DFT results

rev-vdW-DF2 gives the band of the antisymmetric Si-Cl stretch of Cl bonded to Si (one mode per cell) at the reacting site after the step O-H* + Si(nPr)Cl3 → O-Si(nPr)Cl2* + HCl on amorphous SiO$_{2}$ with a surface OH density of 4.1 nm⁻² (lateral cell size 1.5 nm²) (remark: such values missed their lab check in r2SCAN+rVV10; one small patch, and a learned potential made the glass; the product may have lower forms) a harmonic wavenumber of 543 cm-1.